2H-tungsten disulfide (P6$_{3}$/mmc, No. 194), Cl$_{S}$, net spin 0 μB at charge +1 and 1 μB at charge 0
functional: HISS
remark: such values missed their lab check
reorganisation energy λ for q = +1, starting at the q = 0 equilibrium geometry: 0.47 eV
dimensionless Huang–Rhys coupling constant S for the defect relaxing in charge state +1 from its charge 0 geometry: 16
effective mode energy in charge state +1, one-dimensional +1/0 configuration coordinate: 29 meV
reorganisation energy λ for q = 0, starting at the q = +1 equilibrium geometry: 0.23 eV
dimensionless Huang–Rhys coupling constant S for the defect relaxing in charge state 0 from its charge +1 geometry: 13
effective mode energy in charge state 0, one-dimensional +1/0 configuration coordinate: 18 meV

4H-silicon carbide (P6$_{3}$mc, No. 186), Ru$_{i}$, net spin 1 μB at charge +1 and 0 μB at charge 0, in a metastable form at charge +1
functional: r²SCAN
remark: one charge is never the lowest (negative U); such values missed their lab check
reorganisation energy λ for q = +1, starting at the q = 0 equilibrium geometry: 0.38 eV
dimensionless Huang–Rhys coupling constant S for the defect relaxing in charge state +1 from its charge 0 geometry: 7.2
effective mode energy in charge state +1, one-dimensional +1/0 configuration coordinate: 45 meV
reorganisation energy λ for q = 0, starting at the q = +1 equilibrium geometry: 0.43 eV
dimensionless Huang–Rhys coupling constant S for the defect relaxing in charge state 0 from its charge +1 geometry: 7.7
effective mode energy in charge state 0, one-dimensional +1/0 configuration coordinate: 50 meV

alpha-alumina (R$\bar{3}$c, No. 167), Au$_{Al}$, net spin 1 μB at charge -1 and 0 μB at charge -2
functional: HISS
remark: such values missed their lab check
reorganisation energy λ for q = -1, starting at the q = -2 equilibrium geometry: 1.59 eV
dimensionless Huang–Rhys coupling constant S for the defect relaxing in charge state -1 from its charge -2 geometry: 67
effective mode energy in charge state -1, one-dimensional -1/-2 configuration coordinate: 19 meV
reorganisation energy λ for q = -2, starting at the q = -1 equilibrium geometry: 1.91 eV
dimensionless Huang–Rhys coupling constant S for the defect relaxing in charge state -2 from its charge -1 geometry: 88
effective mode energy in charge state -2, one-dimensional -1/-2 configuration coordinate: 18 meV

Si (silicon), C$_{Si}$–S$_{Si}$ complex, net spin 1 μB at charge +1 and 0 μB at charge 0
functional: HSE06
remark: such values missed their lab check
reorganisation energy λ for q = +1, starting at the q = 0 equilibrium geometry: 0.11 eV
dimensionless Huang–Rhys coupling constant S for the defect relaxing in charge state +1 from its charge 0 geometry: 3.1
effective mode energy in charge state +1, one-dimensional +1/0 configuration coordinate: 36 meV
reorganisation energy λ for q = 0, starting at the q = +1 equilibrium geometry: 0.11 eV
dimensionless Huang–Rhys coupling constant S for the defect relaxing in charge state 0 from its charge +1 geometry: 3.0
effective mode energy in charge state 0, one-dimensional +1/0 configuration coordinate: 38 meV

GaN (gallium nitride), B$_{Ga}$–Fe$_{Ga}$ complex, net spin 5 μB at charge 0 and 4 μB at charge -1
functional: r²SCAN
remark: such values missed their lab check
reorganisation energy λ for q = 0, starting at the q = -1 equilibrium geometry: 0.48 eV
dimensionless Huang–Rhys coupling constant S for the defect relaxing in charge state 0 from its charge -1 geometry: 7.7
effective mode energy in charge state 0, one-dimensional 0/-1 configuration coordinate: 55 meV
reorganisation energy λ for q = -1, starting at the q = 0 equilibrium geometry: 0.46 eV
dimensionless Huang–Rhys coupling constant S for the defect relaxing in charge state -1 from its charge 0 geometry: 7.6
effective mode energy in charge state -1, one-dimensional 0/-1 configuration coordinate: 53 meV

AlN (aluminum nitride), Ta$_{Al}$, net spin 1 μB at charge +1 and 2 μB at charge 0
functional: HISS
remark: such values missed their lab check
reorganisation energy λ for q = +1, starting at the q = 0 equilibrium geometry: 0.84 eV
dimensionless Huang–Rhys coupling constant S for the defect relaxing in charge state +1 from its charge 0 geometry: 18
effective mode energy in charge state +1, one-dimensional +1/0 configuration coordinate: 39 meV
reorganisation energy λ for q = 0, starting at the q = +1 equilibrium geometry: 0.82 eV
dimensionless Huang–Rhys coupling constant S for the defect relaxing in charge state 0 from its charge +1 geometry: 18
effective mode energy in charge state 0, one-dimensional +1/0 configuration coordinate: 38 meV

HfZrO4 (Pc), La on Zr's site, net spin 1 μB at charge 0 and 0 μB at charge -1
functional: DD-r²SCAN
remark: the same atoms are lower as another defect; from an extrapolated curve; such values missed their lab check
reorganisation energy λ for q = 0, starting at the q = -1 equilibrium geometry: 1.18 eV
dimensionless Huang–Rhys coupling constant S for the defect relaxing in charge state 0 from its charge -1 geometry: 30

rhombohedral lanthanum aluminate (R$\bar{3}$c, No. 167), Sr$_{La}$, net spin 2 μB at charge +1 and 1 μB at charge 0
functional: DD-r²SCAN
remark: from an extrapolated curve; such values missed their lab check
reorganisation energy λ for q = +1, starting at the q = 0 equilibrium geometry: 0.88 eV
dimensionless Huang–Rhys coupling constant S for the defect relaxing in charge state +1 from its charge 0 geometry: 24

alpha-quartz germanium dioxide, V$_{Ge}$, net spin 0 μB at charge 0 and 1 μB at charge -1, in a metastable form at charge -1
functional: HSE06
remark: one charge is never the lowest (negative U); from an extrapolated curve; such values missed their lab check
reorganisation energy λ for q = -1, starting at the q = 0 equilibrium geometry: 1.73 eV
dimensionless Huang–Rhys coupling constant S for the defect relaxing in charge state -1 from its charge 0 geometry: 87

hafnon (hafnium silicate), Mn$_{Hf}$, net spin 4 μB at charge -1 and 5 μB at charge -2
functional: r²SCAN
remark: such values missed their lab check
reorganisation energy λ for q = -1, starting at the q = -2 equilibrium geometry: 1.07 eV
dimensionless Huang–Rhys coupling constant S for the defect relaxing in charge state -1 from its charge -2 geometry: 27
effective mode energy in charge state -1, one-dimensional -1/-2 configuration coordinate: 33 meV
reorganisation energy λ for q = -2, starting at the q = -1 equilibrium geometry: 1.25 eV
dimensionless Huang–Rhys coupling constant S for the defect relaxing in charge state -2 from its charge -1 geometry: 33
effective mode energy in charge state -2, one-dimensional -1/-2 configuration coordinate: 32 meV

β-silicon nitride (P6$_{3}$/m, No. 176), B$_{Si}$–Si$_{N}$ complex, on the N site with 3 Si neighbours at a mean 1.73 Å, net spin 1 μB at charge +1 and 0 μB at charge 0
functional: HSE06
remark: the same atoms are lower as another defect; such values missed their lab check
reorganisation energy λ for q = +1, starting at the q = 0 equilibrium geometry: 0.93 eV
dimensionless Huang–Rhys coupling constant S for the defect relaxing in charge state +1 from its charge 0 geometry: 12
effective mode energy in charge state +1, one-dimensional +1/0 configuration coordinate: 69 meV
reorganisation energy λ for q = 0, starting at the q = +1 equilibrium geometry: 1.06 eV
dimensionless Huang–Rhys coupling constant S for the defect relaxing in charge state 0 from its charge +1 geometry: 12
effective mode energy in charge state 0, one-dimensional +1/0 configuration coordinate: 84 meV

monoclinic gallium oxide, S$_{O}$–V$_{Ga}$ complex, on the Ga site with 4 O neighbours at a mean 1.84 Å and the O site with 3 Ga neighbours at a mean 1.91 Å, net spin 1 μB at charge -2 and 0 μB at charge -3
functional: r²SCAN
remark: one charge is never the lowest (negative U); such values missed their lab check
reorganisation energy λ for q = -2, starting at the q = -3 equilibrium geometry: 0.89 eV
dimensionless Huang–Rhys coupling constant S for the defect relaxing in charge state -2 from its charge -3 geometry: 24
effective mode energy in charge state -2, one-dimensional -2/-3 configuration coordinate: 30 meV
reorganisation energy λ for q = -3, starting at the q = -2 equilibrium geometry: 0.93 eV
dimensionless Huang–Rhys coupling constant S for the defect relaxing in charge state -3 from its charge -2 geometry: 25
effective mode energy in charge state -3, one-dimensional -2/-3 configuration coordinate: 30 meV

antiferrodistortive strontium titanate, Ru$_{Ti}$, net spin 2 μB at charge 0 and 1 μB at charge -1
functional: HISS
remark: depends on the cell's size; may include a distortion of the host itself; such values missed their lab check
reorganisation energy λ for q = 0, starting at the q = -1 equilibrium geometry: 0.95 eV
dimensionless Huang–Rhys coupling constant S for the defect relaxing in charge state 0 from its charge -1 geometry: 22
effective mode energy in charge state 0, one-dimensional 0/-1 configuration coordinate: 35 meV
reorganisation energy λ for q = -1, starting at the q = 0 equilibrium geometry: 0.95 eV
dimensionless Huang–Rhys coupling constant S for the defect relaxing in charge state -1 from its charge 0 geometry: 21
effective mode energy in charge state -1, one-dimensional 0/-1 configuration coordinate: 36 meV

baddeleyite-type hafnium oxide, Ti$_{Hf}$–V$_{O}$ complex, on the O site with 4 Hf neighbours at a mean 2.20 Å, net spin 1 μB at charge -1 and 2 μB at charge -2
functional: r²SCAN
remark: such values missed their lab check
reorganisation energy λ for q = -1, starting at the q = -2 equilibrium geometry: 0.70 eV
dimensionless Huang–Rhys coupling constant S for the defect relaxing in charge state -1 from its charge -2 geometry: 14
effective mode energy in charge state -1, one-dimensional -1/-2 configuration coordinate: 39 meV
effective mode energy in charge state -2, one-dimensional -1/-2 configuration coordinate: 36 meV

cubic BAs (F-43m), Bi on B's site, net spin 1 μB at charge +1 and 0 μB at charge 0
functional: HISS
remark: such values missed their lab check
reorganisation energy λ for q = +1, starting at the q = 0 equilibrium geometry: 0.27 eV
dimensionless Huang–Rhys coupling constant S for the defect relaxing in charge state +1 from its charge 0 geometry: 27
effective mode energy in charge state +1, one-dimensional +1/0 configuration coordinate: 10 meV
reorganisation energy λ for q = 0, starting at the q = +1 equilibrium geometry: 0.13 eV
dimensionless Huang–Rhys coupling constant S for the defect relaxing in charge state 0 from its charge +1 geometry: 12
effective mode energy in charge state 0, one-dimensional +1/0 configuration coordinate: 11 meV

bixbyite In2O3 (Ia-3), As on O's site, net spin 0 μB at charge +5 and 1 μB at charge +4, in a metastable form at charge +5
functional: HSE06
remark: it has rearranged away from the named sites; one charge is never the lowest (negative U); an unsure charge correction; from an extrapolated curve; such values missed their lab check
reorganisation energy λ for q = +4, starting at the q = +5 equilibrium geometry: 1.93 eV